- AgLi7O4 [P2/m]: MACE-MPA-0 (machine-learned potential) lowest Γ-point phonon frequency excluding acoustic modes (imaginary reported as negative) -97.30 1/cm
- gallium monoselenide (GaSe), 2D form: PBE+D3(BJ) lowest Γ-point phonon frequency excluding acoustic modes (imaginary reported as negative) 53.06 1/cm
- BC2P [P2221]: DFT (PBE) lowest Γ-point phonon frequency excluding acoustic modes (imaginary reported as negative) 377.5 1/cm
- wurtzite HgTe [P63mc]: PBE+D3(BJ) lowest Γ-point phonon frequency excluding acoustic modes (imaginary reported as negative) 14.95 1/cm
- ordered Mg0.5Zn0.5Se [#160], uniaxial strain ∥ [0001]: -1.5%: DFT (PBEsol) lowest Γ-point phonon frequency excluding acoustic modes (imaginary reported as negative) 51.43 1/cm
- ordered Sc0.25Ga0.5Al0.25N [#111]: DFT (r2SCAN) lowest Γ-point phonon frequency excluding acoustic modes (imaginary reported as negative) 190.2 1/cm, mean clamped-ion dielectric constant 5.521, directionally averaged long-wavelength refractive index 2.350, birefringence Δn (ne − no) -0.023
- CdZnSeTe [Pmm2], -2.4% biaxial strain in the (100) plane, other dimensions held: BLYP+D3 lowest Γ-point phonon frequency excluding acoustic modes (imaginary reported as negative) 32.70 1/cm
- PtPd2Ni3Si3 [Pm]: MACE-MPA-0 (machine-learned potential) lowest Γ-point phonon frequency excluding acoustic modes (imaginary reported as negative) 68.17 1/cm
- ordered Ga0.75Al0.25As [#115], (001)-plane biaxial strain: +2%, cell clamped out of plane: DFT (PBE) lowest Γ-point phonon frequency excluding acoustic modes (imaginary reported as negative) 66.48 1/cm
- HgKNaTe2 [#115]: DFT (PBEsol) lowest Γ-point phonon frequency excluding acoustic modes (imaginary reported as negative) 13.60 1/cm
- HgCsSe [#63]: DFT (PBEsol) lowest Γ-point phonon frequency excluding acoustic modes (imaginary reported as negative) -107.3 1/cm
- ordered Ga0.75Al0.25N [#215]: PET-MAD-S 1.6+D3(BJ) (machine-learned potential) lowest Γ-point phonon frequency excluding acoustic modes (imaginary reported as negative) 198.1 1/cm